compound; case; method; remark; result
amorphous SiO2 surface with 4.1 OH groups per nm²; "band of the symmetric C-H stretch of CH2 bonded to two C (mixed with the symmetric C-H stretch of CH3 bonded to O; one mode per cell) at the reacting site after the step O-H* + Si(nPr)(OMe)3 → O-Si(nPr)(OMe)2* + MeOH, 1.5 nm² cell"; DFT (PBEsol); "one small patch, and a learned potential made the glass; the product may have lower forms"; mean length of the stretching bonds 1.106 Å
bare non-crystalline InGaZnO4; Si atom (bonded to 2 H and 2 I, and to O of the surface) of intact adsorbed SiH2I2, coverage 0.86 per nm²; HSE06 ΔSCF on r2SCAN+rVV10 geometries; "not checked against measurements; one small patch, and a learned potential made the glass; at best metastable, as a reacted form is lower"; core-level Si 2p3/2 binding-energy shift (relative to Si bonded to 2 H and 2 I in gaseous SiH2I2) 0.21 eV
thermal ALD of Mo on Mo(110) from Mo(C6H6)2, then N2O; doses: 10 Pa for 2 s then 100 Pa for 10 s, with 5 s purges; a mean-field microkinetic model on r2SCAN+rVV10//rev-vdW-DF2 (worse than guessing on published processes); "this model missed its lab check; the model has no sink for the precursor's carbon, so any that stays limits growth; saturation is unsure, as dense layers rebuild the surface; unlimited, CVD-like growth from an endless supply of gas, with solid MoC favoured; may be a numerical spike"; net Mo growth per cycle (400 °C) 38 atoms/nm²
m-HfO2; As_Hf, net spin 0 μB at charge -3 and 1 μB at charge -4; hybrid DFT (HSE06); "one charge is never the lowest (negative U); the same atoms are lower as another defect; a lower electronic state was found; it has rearranged away from the named sites; one vibration describes it poorly; the host also self-traps holes; such values missed their lab check"; emission width at 0 K (hole capture at charge -4) 0.40 eV
bare ruthenium(0001); ethanethiol adsorbed, 1.01 nm² cell; r2SCAN+rVV10; -; "shortest distance from the molecule's S to the surface's Ru 2.30 Å; net Bader charge of the adsorbed molecule 0.01 e"